## KCu2F5 (Imma)
r2SCAN+U results
net magnetic moment μ: 0.0 μ_B/atom